First-principles data

Within r²SCAN, cubic AsGeV6 (space group Pm-3, cubic) is found to have an average Bader volume of V of 11.5 Å³, an average Bader volume of Ge of 18.0 Å³ and an average Bader volume of As of 18.5 Å³.